Simulation summary

Compound, Symmetry, System, Functional, Remark, Result
tetragonal Ti3B2, #127, "neutral B vacancy, 30 atoms/cell", HSEsol, -, N(E) within ~0.4 eV of E_F 0.768 states/eV per atom
SrCu2O2, I41/amd, "Ag substituting for Cu, 1 in 12", optPBE-vdW, doubtful: it includes the strain energy of another functional's geometry, energy of substitution 0.59 eV
rhombohedral TaV2C2, #166, "Zr atom occupying a vanadium lattice site, 1/14 substitution", SCAN+rVV10, -, N(E) within ~0.4 eV of E_F 0.479 states/eV per atom
triclinic ordered Sr0.5Ca0.5AsP2, #1, -, DFT-PBEsol, doubtful: the gap is so narrow that the bands may be inverted, hole effective mass (harmonic mean over directions) 0.367 m_e
Rb3OI, P63/mmc, "(11-20) surface, 7.7 Å film", MACE-MPA-0 (machine-learned potential), -, surface energy 0.12 J/m2
Ta3Si, I-4, "(100) surface, 10.2 Å film", SevenNet-0 (machine-learned potential), -, surface energy 2.60 J/m2
Zr3Ir2NiZnAl2, Amm2, "(010) surface, 18.3 Å film", DFT-PBEsol, -, surface energy 2.36 J/m2
CoNi2, -, "(001)-oriented film, about 10 Å thick, with platinum in place of the outermost nickel", HSE03, -, N(E) within ~0.2 eV of E_F 0.368 states/eV per atom; near-E_F spin polarization -48.20 %; max. atomic spin moment m_s 2.230 μB